Computed values

* Al0.5625Ga0.4375As0.9375P0.0625/Al0.1875Ga0.8125As on GaAs(001): HSE06+SOC conduction-band offset (Al0.1875Ga0.8125As minus Al0.5625Ga0.4375As0.9375P0.0625) -0.178 eV, valence-band offset (Al0.5625Ga0.4375As0.9375P0.0625 minus Al0.1875Ga0.8125As) -0.244 eV, computed Eg(Al0.5625Ga0.4375As0.9375P0.0625) 1.96 eV, computed Eg(Al0.1875Ga0.8125As) 1.53 eV